DFT results

At the PBEsol+SOC level, cubic MoRhV2 (Fm-3m, no. 225) shows a near-Fermi-level density of states (DOS, window half-width ≈ 0.2 eV) of 1.311 states/eV per atom.
At the WC level, epsilon-tantalum mononitride (P-62m, no. 189) (under 8 GPa pressure) shows a near-Fermi-level density of states (DOS, window half-width ≈ 0.2 eV) of 0.096 states/eV per atom.
According to BLYP, orthorhombic AuPd2 (Immm, no. 71) has a near-Fermi-level density of states (DOS, window half-width ≈ 0.2 eV) of 1.658 states/eV per atom, a mean Fermi speed of 2.280 10⁵ m/s and a structural energy difference relative to the I4/mmm form of 1.73 meV per atom.
At the hybrid DFT (HSE06) level, ScPdNi4 (F-43m) (+1.5% uniaxial strain along [110]) shows a near-Fermi-level density of states (DOS, window half-width ≈ 0.2 eV) of 0.755 states/eV per atom, an elastic strain energy of 1.658 meV per atom and a tension-positive uniaxial stress of 2.879 GPa.
According to DFT (r2SCAN), orthorhombic Ag2BaS4V (I222, no. 23) has a near-Fermi-level density of states (DOS, window half-width ≈ 0.2 eV) of 0.267 states/eV per atom, an electron spin polarization in an energy window around EF of 94.51 % and a largest atomic spin magnetic moment of 1.026 μ_B.
At the HISS level, orthorhombic Hf5Mo (Cmmm, no. 65) shows a near-Fermi-level density of states (DOS, window half-width ≈ 0.2 eV) of 0.652 states/eV per atom.
According to DFT-PBEsol, cubic Al2La6O (Fm-3m, no. 225) has a near-Fermi-level density of states (DOS, window half-width ≈ 0.2 eV) of 1.050 states/eV per atom.
At the DFT (r2SCAN) level, Hf3Rh2Cu (P4/mmm) shows a near-Fermi-level density of states (DOS, window half-width ≈ 0.2 eV) of 0.701 states/eV per atom.
At the HSEsol level, tetragonal CdPPt5 (P4/mmm, no. 123) (with the lattice vectors of MgPt5P) shows a near-Fermi-level density of states (DOS, window half-width ≈ 0.2 eV) of 0.313 states/eV per atom.
According to DFT (r2SCAN), tetragonal AgSc4Zr (P4/mmm, no. 123) has a near-Fermi-level density of states (DOS, window half-width ≈ 0.2 eV) of 1.391 states/eV per atom, an isotropically averaged Drude plasma energy of 2.907 eV, an in-plane Drude plasma frequency of 3.272 eV, an intraband plasma frequency ωp (E ∥ c) of 1.986 eV, a product of resistivity and electron mean free path, averaged over directions of 15.83 10⁻¹⁶ Ω m² and a resistivity–mean free path product in the basal plane of 13.17 10⁻¹⁶ Ω m².
At the DFT (r2SCAN) level, antiperovskite InNSc3 (-3% [111] uniaxial strain, lateral dimensions fixed) shows a near-Fermi-level density of states (DOS, window half-width ≈ 0.2 eV) of 0.456 states/eV per atom, an elastic strain energy of 12.20 meV per atom and a tension-positive uniaxial stress of -7.631 GPa.
According to DFT (r2SCAN), orthorhombic distrontium cuprate (Immm, no. 71) (under uniaxial strain of -2% in the [001] direction) has a near-Fermi-level density of states (DOS, window half-width ≈ 0.2 eV) of 0.110 states/eV per atom, an elastic strain energy of 3.567 meV per atom and a tension-positive uniaxial stress of -4.036 GPa.